Computed values

amorphous indium gallium oxide with an atomic In:Ga ratio of 3:1, O atom (bonded to 3 In and 1 Ga at 2.12 to 2.21 Å), defect-free, quenched sample 6 | DFT-r2SCAN (remark: such values missed their lab check; a learned potential made the glass) | quadrupole coupling C_Q of ¹⁷O -3.43 MHz | field-gradient asymmetry η 0.46
amorphous indium zinc oxide with an atomic In:Zn ratio of 1:5, O atom (bonded to 4 Zn; 3.15 Å from the defect) at an O vacancy (charge +2; the missing O was bonded to 4 Zn; nearest metals Zn at 2.1 Å, Zn at 2.4 Å, Zn at 2.5 Å, Zn at 3.1 Å and Zn at 3.2 Å) | LAK on r²SCAN geometries (remark: such values missed their lab check; a learned potential made the glass; includes a lasting rearrangement of the glass) | quadrupole coupling C_Q of ¹⁷O 2.23 MHz
amorphous gallium zinc oxide with an atomic Ga:Zn ratio of 1:1, O atom (bonded to 1 Ga and 2 Zn; 3.96 Å from the defect) at an O vacancy holding one H (charge +1; as H on metal; the missing O was bonded to 2 Ga and 1 Zn; nearest metals Ga at 1.8 Å, Ga at 2.7 Å, Zn at 3.0 Å, Zn at 3.5 Å and Ga at 3.6 Å) | LAK on r²SCAN geometries (remark: such values missed their lab check; a learned potential made the glass) | quadrupole coupling C_Q of ¹⁷O 4.92 MHz
a-In–Ga–Zn–O with cation ratio In:Ga:Zn = 2:3:1, O atom (bonded to 1 In and 2 Ga; 3.96 Å from the defect) at an O vacancy holding one H (charge -1; as H on metal; the missing O was bonded to 1 In, 1 Ga and 2 Zn; nearest metals Zn at 1.8 Å, Zn at 1.9 Å, Ga at 2.1 Å, In at 2.4 Å and In at 3.4 Å) | HSE06 on r²SCAN geometries (remark: such values missed their lab check; a learned potential made the glass; metals trap two of the electrons, and in HSE06 such forms are almost never as stable as charge +1) | quadrupole coupling C_Q of ¹⁷O 5.69 MHz
amorphous gallium zinc oxide with an atomic Ga:Zn ratio of 1:2, O atom (bonded to 4 Zn; 3.11 Å from the defect) at an O vacancy (charge +2; the missing O was bonded to 2 Ga and 2 Zn; nearest metals Zn at 2.1 Å, Ga at 2.2 Å, Ga at 2.5 Å, Zn at 2.6 Å and Zn at 3.1 Å) | DFT-r2SCAN (remark: such values missed their lab check; a learned potential made the glass; includes a lasting rearrangement of the glass) | quadrupole coupling C_Q of ¹⁷O 1.93 MHz | field-gradient asymmetry η 0.32
amorphous indium gallium oxide with an atomic In:Ga ratio of 2:1, O atom (bonded to 4 In at 2.11 to 2.26 Å), defect-free, quenched sample 8 | DFT-r2SCAN (remark: such values missed their lab check; a learned potential made the glass) | quadrupole coupling C_Q of ¹⁷O -2.45 MHz | field-gradient asymmetry η 0.72
a-In–Ga–Zn–O with cation ratio In:Ga:Zn = 3:1:2, O atom (of a hydroxyl; neighbours Zn at 1.95 Å (which has 4 O), In at 2.26 Å (5 O), In at 2.47 Å (7 O); H at 0.972 Å; 0.97 Å from the defect) at interstitial H (charge -1; as a hydroxyl; nearest metals Zn at 2.6 Å, In at 2.8 Å, Ga at 2.8 Å, In at 2.8 Å and Zn at 2.9 Å) | DFT-r2SCAN (remark: such values missed their lab check; a learned potential made the glass; it may ionize in a larger cell; metals trap two of the electrons, and in HSE06 such forms are almost never as stable as charge +1) | quadrupole coupling C_Q of ¹⁷O -6.83 MHz | field-gradient asymmetry η 0.11
a-In–Ga–Zn–O with cation ratio In:Ga:Zn = 10:1:1, O atom (bonded to 2 In and 1 Ga at 1.82 to 2.14 Å), defect-free, quenched sample 7 | DFT-r2SCAN (remark: such values missed their lab check; a learned potential made the glass) | quadrupole coupling C_Q of ¹⁷O -5.11 MHz | field-gradient asymmetry η 0.67
amorphous gallium zinc oxide with an atomic Ga:Zn ratio of 2:1, O atom (bonded to 3 Ga at 1.85 to 2.08 Å), defect-free, quenched sample 3 | DFT-r2SCAN (remark: such values missed their lab check; a learned potential made the glass) | quadrupole coupling C_Q of ¹⁷O 5.63 MHz | field-gradient asymmetry η 0.49
amorphous indium gallium oxide with an atomic In:Ga ratio of 1:5, O atom (bonded to 3 Ga; 2.72 Å from the defect) at interstitial H (charge +1; as a hydroxyl; nearest metals Ga at 2.4 Å, Ga at 2.5 Å, Ga at 2.6 Å, In at 2.8 Å and Ga at 2.8 Å) | HSE06 on r²SCAN geometries (remark: such values missed their lab check; a learned potential made the glass) | quadrupole coupling C_Q of ¹⁷O 6.01 MHz
amorphous gallium zinc oxide with an atomic Ga:Zn ratio of 5:1, O atom (bonded to 2 Ga and 1 Zn; 3.74 Å from the defect) at interstitial H (charge -1; as a hydroxyl; nearest metals Ga at 2.2 Å, Zn at 2.5 Å, Ga at 2.5 Å, Ga at 2.7 Å and Ga at 3.1 Å) | HSE06 on r²SCAN geometries (remark: such values missed their lab check; a learned potential made the glass; metals trap two of the electrons; includes a lasting rearrangement of the glass) | quadrupole coupling C_Q of ¹⁷O -5.04 MHz
a-In–Ga–Zn–O with cation ratio In:Ga:Zn = 1:4:1, O atom (neighbours Ga at 1.95 Å (which has 4 O), Ga at 2.02 Å (5 O), Zn at 2.03 Å (4 O), Ga at 2.09 Å (5 O); 2.08 Å from the defect) at an O vacancy holding one H (charge -1; as H on metal; the missing O was bonded to 1 In, 1 Ga and 2 Zn; nearest metals Zn at 1.9 Å, Zn at 2.0 Å, Ga at 2.2 Å, In at 2.2 Å and Ga at 3.4 Å) | HSE06 on r²SCAN geometries (remark: such values missed their lab check; a learned potential made the glass; metals trap two of the electrons, and in HSE06 such forms are almost never as stable as charge +1; includes a lasting rearrangement of the glass) | quadrupole coupling C_Q of ¹⁷O 1.89 MHz | field-gradient asymmetry η 0.32
a-In–Ga–Zn–O with cation ratio In:Ga:Zn = 3:2:1, O atom (bonded to 3 In and 1 Zn at 2.06 to 2.27 Å), defect-free, quenched sample 5 | DFT-r2SCAN (remark: such values missed their lab check; a learned potential made the glass) | quadrupole coupling C_Q of ¹⁷O 3.09 MHz | field-gradient asymmetry η 0.41
amorphous indium zinc oxide with an atomic In:Zn ratio of 1:3, O atom (bonded to 1 In and 3 Zn; 3.79 Å from the defect) at an O vacancy holding one H (charge -1; as H on metal; the missing O was bonded to 2 In and 2 Zn; nearest metals Zn at 2.1 Å, In at 2.2 Å, In at 2.3 Å, Zn at 2.8 Å and Zn at 3.0 Å) | HSE06 on r²SCAN geometries (remark: such values missed their lab check; a learned potential made the glass; it may ionize in a larger cell; metals trap two of the electrons, and in HSE06 such forms are almost never as stable as charge +1; the sign means little, as η is near 1) | quadrupole coupling C_Q of ¹⁷O -3.92 MHz
amorphous indium zinc oxide with an atomic In:Zn ratio of 5:1, O atom (bonded to 2 In and 2 Zn; 3.13 Å from the defect) at an O vacancy holding one H (charge +1; as H on metal; the missing O was bonded to 4 In; nearest metals In at 2.0 Å, In at 2.4 Å, In at 2.4 Å, In at 2.9 Å and In at 3.4 Å) | HSE06 on r²SCAN geometries (remark: such values missed their lab check; a learned potential made the glass) | quadrupole coupling C_Q of ¹⁷O -2.28 MHz
amorphous In-Zn oxide (In:Zn = 2:1), O atom (bonded to 1 In and 3 Zn at 1.94 to 2.24 Å), defect-free, quenched sample 4 | DFT-r2SCAN (remark: such values missed their lab check; a learned potential made the glass; the sign means little, as η is near 1) | quadrupole coupling C_Q of ¹⁷O -2.31 MHz | field-gradient asymmetry η 0.96
a-In–Ga–Zn–O with cation ratio In:Ga:Zn = 2:1:2, O atom (bonded to 2 In and 2 Ga at 1.88 to 2.25 Å), defect-free, quenched sample 7 | DFT-r2SCAN (remark: such values missed their lab check; a learned potential made the glass) | quadrupole coupling C_Q of ¹⁷O -1.99 MHz | field-gradient asymmetry η 0.62
amorphous indium zinc oxide with an atomic In:Zn ratio of 1:2, O atom (bonded to 1 In and 3 Zn; 3.09 Å from the defect) at an O vacancy (charge 0; the missing O was bonded to 2 In and 1 Zn; nearest metals Zn at 1.6 Å, In at 1.7 Å, In at 1.8 Å, In at 3.3 Å and Zn at 3.6 Å) | LAK on r²SCAN geometries (remark: such values missed their lab check; a learned potential made the glass) | quadrupole coupling C_Q of ¹⁷O -2.33 MHz
a-In–Ga–Zn–O with cation ratio In:Ga:Zn = 1:1:2, O atom (bonded to 1 Ga and 3 Zn; 3.41 Å from the defect) at an O vacancy holding one H (charge -1; as H on metal; the missing O was bonded to 2 Ga and 1 Zn; nearest metals Ga at 1.5 Å, Ga at 1.7 Å, Zn at 2.1 Å, Zn at 3.2 Å and Zn at 3.4 Å) | DFT-r2SCAN (remark: such values missed their lab check; a learned potential made the glass; metals trap two of the electrons, and in HSE06 such forms are almost never as stable as charge +1) | quadrupole coupling C_Q of ¹⁷O -2.11 MHz | field-gradient asymmetry η 0.61
a-In–Ga–Zn–O with cation ratio In:Ga:Zn = 2:1:3, O atom (bonded to 2 In and 2 Zn; 2.93 Å from the defect) at an O vacancy holding one H (charge +1; as H on metal; the missing O was bonded to 1 In, 1 Ga and 1 Zn; nearest metals Zn at 1.9 Å, In at 2.2 Å, In at 3.0 Å, Zn at 3.1 Å and Zn at 3.1 Å) | LAK on r²SCAN geometries (remark: such values missed their lab check; a learned potential made the glass; includes a lasting rearrangement of the glass) | quadrupole coupling C_Q of ¹⁷O 3.01 MHz
a-In–Ga–Zn–O with cation ratio In:Ga:Zn = 1:2:1, O atom (bonded to 3 Ga at 1.84 to 1.90 Å), defect-free, quenched sample 7 | HSE06 on r²SCAN geometries (remark: such values missed their lab check; a learned potential made the glass) | quadrupole coupling C_Q of ¹⁷O 5.43 MHz
amorphous-phase Ga2O3, O atom (bonded to 3 Ga; 3.19 Å from the defect) (the higher in coupling of 2 such) at interstitial H (charge -1; as a hydroxyl; nearest metals Ga at 2.4 Å, Ga at 2.5 Å, Ga at 2.6 Å, Ga at 2.6 Å and Ga at 2.9 Å) | HSE06 on r²SCAN geometries (remark: such values missed their lab check; a learned potential made the glass; metals trap two of the electrons; includes a lasting rearrangement of the glass) | quadrupole coupling C_Q of ¹⁷O 4.04 MHz
amorphous indium gallium oxide with an atomic In:Ga ratio of 1:2, O atom (bonded to 3 In and 1 Ga at 1.84 to 2.53 Å), defect-free, quenched sample 4 | DFT-r2SCAN (remark: such values missed their lab check; a learned potential made the glass) | quadrupole coupling C_Q of ¹⁷O -1.60 MHz | field-gradient asymmetry η 0.79
a-In–Ga–Zn–O with cation ratio In:Ga:Zn = 1:3:6, O atom (bonded to 1 In and 3 Zn; 3.96 Å from the defect) at interstitial H (charge -1; as a hydroxyl; nearest metals Zn at 2.4 Å, In at 2.6 Å, Ga at 2.6 Å, Ga at 2.6 Å and Zn at 2.7 Å) | LAK on r²SCAN geometries (remark: such values missed their lab check; a learned potential made the glass; metals trap two of the electrons, and in HSE06 such forms are almost never as stable as charge +1) | quadrupole coupling C_Q of ¹⁷O 2.75 MHz